First-principles data

Crystal  Case  Method  Remark  Segregation energy from the film's middle (negative if favorable) [eV per Ca]
a free-standing (101) film of 6 cation layers cut from tetragonal (P42/nmc) HfO2  indexed on a 3.6 × 3.6 × 5.2 Å cell, bare, doped with 1 Ca for Hf and 1 O vacancy per 45 Å² cell, dopants in the second cation layer  PBEsol on r2SCAN+rVV10 geometries  the same calculation in r2SCAN+rVV10 missed its lab check; the doped film is only metastable; the doped film is only metastable with the dopants in the middle  -0.799